First-principles data

## a-SiO2 (4.1 OH/nm²), reaction [C6H4N3]* + Mo(CO)6 → [C6H4N3]Mo(CO)5* + CO at a full inhibitor layer of benzotriazole (bound by benzotriazole + OH* → C6H4N3* + H2O; 2.1 per nm²), 1.45 nm² cell
r2SCAN+rVV10 results
remark: an unconfirmed saddle; one patch of a glass that a learned potential made; the slab has a lower form
Bader charge on the reacting N atom in the transition state: -0.68 e
Bader charge on the reacting Mo atom in the transition state: 1.46 e
Bader charge on the reacting C atom in the transition state: 1.12 e

## bare Mo(110) surface, reaction [C6H17N2Si]* + Mo(PhEt)2 → [C6H17N2Si]Mo(PhEt)* + PhEt (Mo(PhEt)2 = bis(ethylbenzene)molybdenum) at a full inhibitor layer of bis(dimethylamino)dimethylsilane (bound by SiMe2(NMe2)2 → SiC6H17N2* + ½ H2; 2.0 per nm²), 1.54 nm² cell
r2SCAN+rVV10 results
remark: an unconfirmed saddle
Bader charge on the reacting N atom in the transition state: -1.49 e
Bader charge on the reacting Mo atom in the transition state: 1.12 e

## clean GaN(000-1)-2×2 with Ga adatoms, reaction AlCl3(g) → AlCl2* + Cl* (dissociative adsorption; AlCl2 goes to the N rest atom and Cl to the Ga adatom) at an adatom and the nearest rest atom (bare Ga and bare N), 1.05 nm² cell
r2SCAN+rVV10 results
Bader charge on the reacting N atom in the transition state: -1.94 e
Bader charge on the reacting Ga atom in the transition state: 1.64 e
Bader charge on the reacting Al atom in the transition state: 2.44 e
Bader charge on the reacting Cl atom in the transition state: -0.62 e

## amorphous Si3N4 with 4.3 NH2 and 4.3 NH per nm², reaction N-H* + MoO2Cl2 → N-MoO2Cl* + HCl at a full inhibitor layer of CF3COOH (bound by CF3COOH + NH2* → C2O2F3* + NH3; 3.4 per nm²), less one molecule per cell,, 1.16 nm² cell
r2SCAN+rVV10 results
remark: one patch of a glass that a learned potential made; the slab has a lower form
Bader charge on the reacting N atom in the transition state: -1.64 e
Bader charge on the reacting H atom in the transition state: 0.41 e
Bader charge on the reacting Mo atom in the transition state: 2.53 e
Bader charge on the reacting Cl atom in the transition state: -0.51 e